crystal & symmetry & method & energy separation between the two highest valence bands [eV] \\
\hline
C23H27N3O3S & P1 & r2SCAN+rVV10 & 0.16 \\
triclinic C7H11N3O2S & P-1 & r2SCAN+rVV10 & 0.01 \\
monoclinic C7H3AgN2O6 & P21/c & r2SCAN+rVV10 & 0.00 \\
PbAl4O7 & Pmn21 & DFT (r2SCAN) & 0.00 \\
rhombohedral CsK2TlBr6 & R3 & r2SCAN+rVV10 & 0.00 \\
In2S3 & R-3c & DFT (r2SCAN) & 0.07 \\
triclinic C26H20N2O2S4 & P-1 & r2SCAN+rVV10 & 0.63 \\
Rb4Cd3F10 & I4/mmm & DFT (r2SCAN) & 0.02 \\
trigonal Cs2RbBi2Cl9 & P321 & r2SCAN+rVV10 & 0.86 \\
orthorhombic LaTeCl & Pnma & r2SCAN+rVV10 & 0.16 \\
C20H28NiS6 & P-1 & r2SCAN+rVV10 & 0.04 \\
keatite (silica) & - & DFT (r2SCAN) & 0.00 \\